r2SCAN molecular dynamics gives the recoil ejection of Br from the surface of HfO₂(1̄11) in its monoclinic phase, terminated by 2.3 terminal and 2.3 bridging OH per square nanometre, with OH then replaced by Br at a density of 0.8 per square nanometre (kick along the outward normal to the Br atom, which has 3 Br-Hf bonds to the surface and is outermost, 1.31 nm² cell at 0 K) (remark: not checked against measurements; it probably comes clear as an ion, and the cost of making it neutral is counted) an outward kinetic energy left to the Br once it has escaped (estimated after a recoil of 5.641 eV) of 0.13 eV.